DFT results

r2SCAN+rVV10 gives monoclinic BaZnSn2Se6 (barium zinc tin selenide) (space group C2/c, #15) a mean atoms-in-molecules (AIM) basin volume for Ba of 28.5 Å³, a mean atoms-in-molecules (AIM) basin volume for Zn of 15.1 Å³, a mean atoms-in-molecules (AIM) basin volume for Sn of 21.0 Å³ and a mean atoms-in-molecules (AIM) basin volume for Se of 35.0 Å³. r2SCAN meta-GGA predicts that monoclinic La3Rh4Ga4 intermetallic (space group C2/m, #12) has a mean atoms-in-molecules (AIM) basin volume for La of 22.2 Å³, a mean atoms-in-molecules (AIM) basin volume for Rh of 23.6 Å³ and a mean atoms-in-molecules (AIM) basin volume for Ga of 17.3 Å³. r2SCAN+rVV10 gives rhombohedral SiAsTe3 (space group R-3, #148) a mean atoms-in-molecules (AIM) basin volume for Si of 16.3 Å³, a mean atoms-in-molecules (AIM) basin volume for As of 20.7 Å³ and a mean atoms-in-molecules (AIM) basin volume for Te of 37.2 Å³. r2SCAN meta-GGA predicts that Ta5Ru6Pd (space group Immm) has a mean atoms-in-molecules (AIM) basin volume for Ta of 13.0 Å³, a mean atoms-in-molecules (AIM) basin volume for Ru of 17.5 Å³ and a mean atoms-in-molecules (AIM) basin volume for Pd of 16.3 Å³. r2SCAN meta-GGA predicts that monoclinic Y6CAs2 (space group P21/c, #14) has a mean atoms-in-molecules (AIM) basin volume for Y of 22.4 Å³, a mean atoms-in-molecules (AIM) basin volume for C of 20.4 Å³ and a mean atoms-in-molecules (AIM) basin volume for As of 34.5 Å³. r2SCAN meta-GGA predicts that rhombohedral Ti3Fe8Sn intermetallic (space group R3m, #160) has a mean atoms-in-molecules (AIM) basin volume for Ti of 10.9 Å³, a mean atoms-in-molecules (AIM) basin volume for Fe of 13.9 Å³ and a mean atoms-in-molecules (AIM) basin volume for Sn of 19.6 Å³. r2SCAN meta-GGA predicts that monoclinic LaNi3Cu9 intermetallic (space group C2/m, #12) has a mean atoms-in-molecules (AIM) basin volume for La of 19.2 Å³, a mean atoms-in-molecules (AIM) basin volume for Ni of 12.2 Å³ and a mean atoms-in-molecules (AIM) basin volume for Cu of 12.6 Å³. r2SCAN meta-GGA predicts that tetragonal HfPd6Te (hafnium palladium telluride) (space group P4/mmm, #123) has a mean atoms-in-molecules (AIM) basin volume for Hf of 12.2 Å³, a mean atoms-in-molecules (AIM) basin volume for Pd of 16.4 Å³ and a mean atoms-in-molecules (AIM) basin volume for Te of 20.1 Å³. r2SCAN meta-GGA predicts that tetragonal Zr5VSb2 (zirconium vanadium antimonide) (space group I4/mcm, #140) has a mean atoms-in-molecules (AIM) basin volume for Zr of 18.1 Å³, a mean atoms-in-molecules (AIM) basin volume for V of 20.9 Å³ and a mean atoms-in-molecules (AIM) basin volume for Sb of 31.3 Å³. r2SCAN meta-GGA gives Ca5Ir19Si12 (space group P-62m) a mean atoms-in-molecules (AIM) basin volume for Ca of 12.0 Å³, a mean atoms-in-molecules (AIM) basin volume for Ir of 20.6 Å³ and a mean atoms-in-molecules (AIM) basin volume for Si of 9.0 Å³. r2SCAN meta-GGA gives monoclinic Y2GaSn2 intermetallic (space group C2/m, #12) a mean atoms-in-molecules (AIM) basin volume for Y of 17.9 Å³, a mean atoms-in-molecules (AIM) basin volume for Ga of 23.6 Å³ and a mean atoms-in-molecules (AIM) basin volume for Sn of 34.1 Å³. r2SCAN meta-GGA gives tetragonal IrAcAsO (space group P4/nmm, #129) a mean atoms-in-molecules (AIM) basin volume for Ac of 22.3 Å³, a mean atoms-in-molecules (AIM) basin volume for Ir of 20.6 Å³, a mean atoms-in-molecules (AIM) basin volume for As of 20.7 Å³ and a mean atoms-in-molecules (AIM) basin volume for O of 14.0 Å³. r2SCAN meta-GGA predicts that Yb5Au3 (space group I4/mcm) has a mean atoms-in-molecules (AIM) basin volume for Yb of 20.2 Å³ and a mean atoms-in-molecules (AIM) basin volume for Au of 35.4 Å³. r2SCAN meta-GGA gives monoclinic Na2GeS3 (space group P21/c, #14) a mean atoms-in-molecules (AIM) basin volume for Na of 10.2 Å³, a mean atoms-in-molecules (AIM) basin volume for Ge of 12.8 Å³ and a mean atoms-in-molecules (AIM) basin volume for S of 35.9 Å³. r2SCAN meta-GGA predicts that trigonal Sc4CBi2N (space group P-3m1, #164) has a mean atoms-in-molecules (AIM) basin volume for Sc of 11.1 Å³, a mean atoms-in-molecules (AIM) basin volume for C of 18.8 Å³, a mean atoms-in-molecules (AIM) basin volume for Bi of 33.3 Å³ and a mean atoms-in-molecules (AIM) basin volume for N of 16.4 Å³. r2SCAN+rVV10 predicts that monoclinic TlAsBr4 (space group C2/c, #15) has a mean atoms-in-molecules (AIM) basin volume for Tl of 31.7 Å³, a mean atoms-in-molecules (AIM) basin volume for As of 17.4 Å³ and a mean atoms-in-molecules (AIM) basin volume for Br of 36.1 Å³. r2SCAN+rVV10 predicts that monoclinic PaH3F9 (space group Cc, #9) has a mean atoms-in-molecules (AIM) basin volume for Pa of 14.6 Å³, a mean atoms-in-molecules (AIM) basin volume for H of 0.9 Å³ and a mean atoms-in-molecules (AIM) basin volume for F of 15.4 Å³. r2SCAN meta-GGA gives triclinic ZnRbBP2O8 (space group P-1, #2) a mean atoms-in-molecules (AIM) basin volume for Rb of 27.8 Å³, a mean atoms-in-molecules (AIM) basin volume for Zn of 10.5 Å³, a mean atoms-in-molecules (AIM) basin volume for B of 1.1 Å³, a mean atoms-in-molecules (AIM) basin volume for P of 2.7 Å³ and a mean atoms-in-molecules (AIM) basin volume for O of 16.2 Å³. r2SCAN meta-GGA predicts that YMgCuAu (space group F-43m) has a mean atoms-in-molecules (AIM) basin volume for Y of 15.0 Å³, a mean atoms-in-molecules (AIM) basin volume for Mg of 6.6 Å³, a mean atoms-in-molecules (AIM) basin volume for Cu of 23.3 Å³ and a mean atoms-in-molecules (AIM) basin volume for Au of 32.7 Å³. r2SCAN meta-GGA gives Tl2TiW3O12 (space group C2) a mean atoms-in-molecules (AIM) basin volume for Tl of 33.5 Å³, a mean atoms-in-molecules (AIM) basin volume for Ti of 6.8 Å³, a mean atoms-in-molecules (AIM) basin volume for W of 8.9 Å³ and a mean atoms-in-molecules (AIM) basin volume for O of 14.3 Å³. r2SCAN meta-GGA predicts that monoclinic Sr3Pd4Sn4 intermetallic (space group C2/m, #12) has a mean atoms-in-molecules (AIM) basin volume for Sr of 20.4 Å³, a mean atoms-in-molecules (AIM) basin volume for Pd of 26.9 Å³ and a mean atoms-in-molecules (AIM) basin volume for Sn of 29.1 Å³. r2SCAN meta-GGA gives trigonal K3DyOs2O9 (potassium dysprosium osmium oxide) (space group P-3m1, #164) a mean atoms-in-molecules (AIM) basin volume for K of 16.1 Å³, a mean atoms-in-molecules (AIM) basin volume for Dy of 13.0 Å³, a mean atoms-in-molecules (AIM) basin volume for Os of 10.0 Å³ and a mean atoms-in-molecules (AIM) basin volume for O of 12.7 Å³. r2SCAN+rVV10 gives Ba3P2S8 (space group P-3m1) a mean atoms-in-molecules (AIM) basin volume for Ba of 26.4 Å³, a mean atoms-in-molecules (AIM) basin volume for P of 9.4 Å³ and a mean atoms-in-molecules (AIM) basin volume for S of 28.9 Å³. r2SCAN+rVV10 predicts that Sn4Te3S (space group R-3m) has a mean atoms-in-molecules (AIM) basin volume for Sn of 24.7 Å³, a mean atoms-in-molecules (AIM) basin volume for Te of 37.0 Å³ and a mean atoms-in-molecules (AIM) basin volume for S of 27.0 Å³. r2SCAN meta-GGA predicts that trigonal K3CmSb2O6 (space group P-3m1, #164) has a mean atoms-in-molecules (AIM) basin volume for K of 19.8 Å³, a ⟨V_Bader⟩(Cm) of 17.2 Å³, a mean atoms-in-molecules (AIM) basin volume for Sb of 26.7 Å³ and a mean atoms-in-molecules (AIM) basin volume for O of 17.2 Å³. r2SCAN+rVV10 predicts that orthorhombic SCl2 (sulfur dichloride) (space group P212121, #19) has a mean atoms-in-molecules (AIM) basin volume for S of 21.3 Å³ and a mean atoms-in-molecules (AIM) basin volume for Cl of 27.1 Å³. r2SCAN meta-GGA gives orthorhombic MnRu3Al2 intermetallic (space group Cmmm, #65) a mean atoms-in-molecules (AIM) basin volume for Mn of 9.8 Å³, a mean atoms-in-molecules (AIM) basin volume for Ru of 19.9 Å³ and a mean atoms-in-molecules (AIM) basin volume for Al of 5.1 Å³. r2SCAN meta-GGA gives monoclinic ordered K0.5Na1.5CuP (space group Pm, #6) a mean atoms-in-molecules (AIM) basin volume for K of 20.1 Å³, a mean atoms-in-molecules (AIM) basin volume for Na of 10.6 Å³, a mean atoms-in-molecules (AIM) basin volume for Cu of 21.7 Å³ and a mean atoms-in-molecules (AIM) basin volume for P of 37.2 Å³. r2SCAN meta-GGA gives monoclinic Ca4AgIn intermetallic (space group P21/m, #11) a mean atoms-in-molecules (AIM) basin volume for Ca of 18.3 Å³, a mean atoms-in-molecules (AIM) basin volume for Ag of 52.4 Å³ and a mean atoms-in-molecules (AIM) basin volume for In of 63.3 Å³. r2SCAN+rVV10 gives rhombohedral K3SrIn3I8 (potassium strontium indium iodide) (space group R-3m, #166) a mean atoms-in-molecules (AIM) basin volume for K of 22.9 Å³, a mean atoms-in-molecules (AIM) basin volume for Sr of 20.6 Å³, a mean atoms-in-molecules (AIM) basin volume for In of 32.9 Å³ and a mean atoms-in-molecules (AIM) basin volume for I of 56.7 Å³. r2SCAN+rVV10 predicts that monoclinic V5Te8 (vanadium telluride) (space group C2/m, #12) has a mean atoms-in-molecules (AIM) basin volume for V of 11.8 Å³ and a mean atoms-in-molecules (AIM) basin volume for Te of 32.9 Å³. r2SCAN meta-GGA predicts that Mg3RhIn3 (space group P63/mmc) has a mean atoms-in-molecules (AIM) basin volume for Mg of 6.8 Å³, a mean atoms-in-molecules (AIM) basin volume for Rh of 37.5 Å³ and a mean atoms-in-molecules (AIM) basin volume for In of 29.0 Å³.